Calculated properties

crystal, system, functional, remark, result
electron-impact ion-pair formation from gas-phase PbOCl₂ giving PbCl₂⁺ and O⁻, -, r2SCAN-D4//ωB97X-D3(BJ), not checked against measurements, thermochemical threshold energy at 0 K 9.41 eV
the gas-phase reaction GeBr → Ge + Br, -, a collision-limit estimate on CCSD(T)//PBE0-D3(BJ), not checked against measurements, log10 of an upper bound on the high-pressure rate constant in s⁻¹ (200 °C) -21.7; log10 of an upper bound on the high-pressure rate constant in s⁻¹ (300 °C) -15.4; log10 of an upper bound on the high-pressure rate constant in s⁻¹ (400 °C) -11.0
"NH3 adsorbed on GaN(0001), with three F for every four top Ga atoms", "coverage 0.95 per nm², intact", r2SCAN+rVV10, the slab has an unscreened polarization field; a bond of the surface opens, net Bader charge on the adsorbate 0.22 e; vacuum level shift on adsorption -0.14 eV
surface-bound CH₃CHC on silicon-terminated Mo₅Si₃(110), -, rev-vdW-DF2, -, shortest bond from adsorbate C to surface Si 1.92 Å; shortest bond from adsorbate C to surface Mo 2.08 Å; longest C-C bond length within the adsorbate 1.50 Å; C-H bond length within the adsorbate 1.10 Å
atomic N adsorbed on a free monolayer of WS2, "coverage 0.72 per nm², reacted: NS (with S from the surface, on W)", rev-vdW-DF2//r2SCAN+rVV10, not checked against measurements; other products may be lower, reactive adsorption energy from the gas (negative if exothermic) -3.13 eV
adsorbed cyclopentadiene (C5H6) on Ru(101̄1), -, optB88-vdW//rev-vdW-DF2, "the same calculation in rev-vdW-DF2 missed its lab check on binding energies; some starts fell apart, so it may be short-lived", harmonic free energy of adsorption at 10 Pa (200 °C) -1.18 eV; harmonic free energy of adsorption at 10 Pa (300 °C) -0.89 eV; harmonic free energy of adsorption at 10 Pa (400 °C) -0.60 eV
gas-phase dissociative electron attachment e⁻ + As(tBu)Cl2 → As(tBu)Cl⁻ + Cl, -, CCSD(T)//ωB97X-D3(BJ), not checked against measurements, thermochemical threshold energy at 0 K 1.90 eV
water-solvated [In(C₆H₆NO₆)(H₂O)₃] complex, "capped octahedral, singlet, ligand bound by 1 amine N and 3 carboxyl O; ligand, in any protonation state: nitrilotriacetate", B3LYP-D4/C-PCM with no outer waters, -, highest harmonic wavenumber 3815 cm-1